HSE06 on r2SCAN geometries predicts that an O atom (bonded to 3 In; 2.52 Å from the defect) at an O vacancy holding one H (charge +1; as H on metal; the missing O was bonded to 4 In; nearest metals In at 1.8 Å, In at 2.6 Å, In at 2.6 Å, In at 3.6 Å and In at 3.6 Å) in amorphous form of In₂O₃ (remark: such values missed their lab check; a learned potential made the glass; includes a lasting rearrangement of the glass) has a ¹⁷O NMR quadrupolar coupling parameter C_Q of 3.61 MHz.
r2SCAN+rVV10 gives a free-standing (101) film of 3 cation layers cut from non-polar orthorhombic (Pbcn) Hf0.5Zr0.5O2 (indexed on a 4.9 × 5.7 × 5.2 Å cell, Hf and Zr in alternate planes, bare) (remark: not checked against measurements; the film left that phase as it relaxed, and what it became depends on the search; the k-mesh can miss a band edge) an E_vac − E_VBM at the surface with the higher E_vac of 7.01 eV, an ionisation potential referenced to the lower of the two faces' vacuum levels of 6.98 eV, an electron affinity (EA) at the higher-vacuum-level face of 2.66 eV, an EA (lower-vacuum-level face) of 2.63 eV and a calculated energy band gap (counting any surface states) of 4.3 eV.
unimolecular rate theory on r2SCAN-D4//PBE0-D3(BJ) gives gaseous Ru(CO)4 (10 Pa mixed with 100 Pa of N₂) (remark: the same calculation in ωB97M-V missed its lab check on main-group rates; faster routes may be missing) an upper bound on the total one-step unimolecular decomposition rate constant, as log10(k/s⁻¹), at 100 °C of -3.7, an upper bound on the total one-step unimolecular decomposition rate constant, as log10(k/s⁻¹), at 200 °C of 1.1, an upper bound on the total one-step unimolecular decomposition rate constant, as log10(k/s⁻¹), at 300 °C of 4.1, an upper bound on the total one-step unimolecular decomposition rate constant, as log10(k/s⁻¹), at 400 °C of 5.4 and a lower bound on the temperature at which the total one-step unimolecular decomposition rate reaches 0.01 s⁻¹ of 130 °C.
transition-state theory on ωB97M(2)//PBE0-D3(BJ) predicts that the gas-phase reaction Si(NMe2)3(NiPr2) → SiH(NMe2)3 + iPrN=CMe2 (remark: not checked against measurements) has a log10(k∞/s⁻¹) at 200 °C of -21.8, a log10(k∞/s⁻¹) at 300 °C of -15.7 and a log10(k∞/s⁻¹) at 400 °C of -11.5.
r2SCAN-D4//ωB97X-D3(BJ) gives dissociative ionization of gaseous FeCl₃ into FeCl₂ + Cl⁺ + 2 e⁻ by electron impact (remark: not checked against measurements) a thermochemical threshold Eth(0 K) of 15.96 eV.
LAK ΔSCF on r2SCAN geometries predicts that a Ti atom (bonded to 1 H at 1.97 Å and 5 N at 2.02 to 2.17 Å; bonded to the added H; 4.1 Å into the electrode from the electrode's outer plane) at interstitial H (2.7 Å into the electrode from the electrode's outer plane) in a stack of monoclinic HfO2(010) between TiN(001) electrodes with 3.7 more O per nm² (remark: atoms' shifts narrowly missed their lab check; one small model of the interface) has a Ti 2p chemical shift relative to the same atom in the absence of the defect of -0.19 eV.
ωB97M-V/SMD//B3LYP-D4 predicts that the first transition state (TS1) along the pathway by which HCl breaks the Hf–O bond of Hf(OH)₃-OHf(OH)₃ (a cluster representing HfO₂) in water (3 further explicit waters, etchant at 1 mol/L, its parts already together, a path on which the metal first binds the new group; at this point: Hf-Cl forms) has a bond order (Wiberg) of the Hf–O linkage to the departing fragment of 0.49, an IAO charge on the central Hf atom of 1.71 e, a partial charge on the leaving oxygen from intrinsic atomic orbital analysis of -0.82 e and a Wiberg bond index of the forming Hf–Cl bond of 0.23.
GGA-PBEsol predicts that the band of the antisymmetric Si-O stretch of O bonded to two Si (one mode per cell) at the reacting site after the step O-H* + Si(nPr)(OMe)3 → O-Si(nPr)(OMe)2* + MeOH on OH-terminated α-cristobalite SiO₂(101) with 4.9 single Si-OH groups per nm² (1.6 nm² supercell) (remark: the product may have lower forms) has a mean bond length ⟨r⟩ of the stretching bonds of 1.625 Å.